First-principles data

According to RPBE on rescaled r²SCAN geometries, the V_Al–He complex in Ru<sub>2</sub>Al<sub>3</sub> (No. 139) (energetically most favorable Al site) (remark: not checked against measurements) has a log10 of the vacancies per host atom needed to trap half of the He (100 °C) of -35.5, a log10 of the vacancies per host atom needed to trap half of the He (400 °C) of -19.9 and a log10 of the vacancies per host atom needed to trap half of the He (800 °C) of -12.6. According to r²SCAN, the V_Ni–He complex in Ni<sub>3</sub>Si (No. 221) (remark: not checked against measurements) has a log10 of the vacancies per host atom needed to trap half of the He (100 °C) of -39.8, a log10 of the vacancies per host atom needed to trap half of the He (400 °C) of -22.0 and a log10 of the vacancies per host atom needed to trap half of the He (800 °C) of -13.7. At the PBEsol on rescaled r²SCAN geometries level, the V_Hf–He complex in HfN (No. 225) (remark: not checked against measurements) shows a log10 of the vacancies per host atom needed to trap half of the He (100 °C) of -49.4, a log10 of the vacancies per host atom needed to trap half of the He (400 °C) of -27.6 and a log10 of the vacancies per host atom needed to trap half of the He (800 °C) of -17.5. At the r²SCAN level, He trapped at a vacancy of Sc in ScAl (Pm-3m) (remark: not checked against measurements) shows a log10 of the vacancies per host atom needed to trap half of the He (100 °C) of -23.9, a log10 of the vacancies per host atom needed to trap half of the He (400 °C) of -13.3 and a log10 of the vacancies per host atom needed to trap half of the He (800 °C) of -8.4.